DFT results

r2SCAN gives Zn₂Pt₅Nb in I4/mmm (ε_biax = -3% in the (001) plane, all other strains zero) a density of electronic states g(E) within roughly 0.2 eV on either side of the Fermi level of 0.355 states/eV per atom, an elastic strain energy of 47.11 meV atom⁻¹ and a mean in-plane normal stress in the tension-positive convention of -18.14 GPa. rev-vdW-DF2 predicts that La₂CI₂ in P3̄m1 (at the lattice parameters of Y₂CI₂) has a density of electronic states g(E) within roughly 0.2 eV on either side of the Fermi level of 0.405 states/eV per atom, an isotropic shear modulus μ (Hill approximation) of 29.95 GPa, a VRH-averaged elastic modulus E of 79.14 GPa, a c11 of 113.8 GPa, a c12 of 55.57 GPa and a c13 of 48.56 GPa. optB88-vdW gives In₂Pd₂Au in I4mm (at the lattice parameters of AuCu₂In₂) a density of electronic states g(E) within roughly 0.2 eV on either side of the Fermi level of 0.409 states/eV per atom. LDA gives Ga₆Ca₂SiGe in Amm2 a density of electronic states g(E) within roughly 0.2 eV on either side of the Fermi level of 0.238 states/eV per atom. PBEsol gives Cu₃Ni₂Y₃ in P6̄2m a density of electronic states g(E) within roughly 0.2 eV on either side of the Fermi level of 0.627 states/eV per atom. PBEsol predicts that Au₄BSi in C2/m has a density of electronic states g(E) within roughly 0.2 eV on either side of the Fermi level of 0.334 states/eV per atom. PBEsol gives rutile vanadium dioxide in P4₂/mnm (uniaxially strained by -2.4% along [110]) a density of electronic states g(E) within roughly 0.2 eV on either side of the Fermi level of 0.498 states/eV per atom, a spin polarization near EF of 89.10 %, a highest spin magnetic moment among all atomic sites of 1.041 μB, an elastic strain energy of 8.896 meV atom⁻¹ and a uniaxial stress σ (positive in tension) of -12.11 GPa. SCAN gives CrMnB₈ in P2/m a density of electronic states g(E) within roughly 0.2 eV on either side of the Fermi level of 0.095 states/eV per atom, a spin polarization near EF of 11.88 % and a highest spin magnetic moment among all atomic sites of 0.761 μB.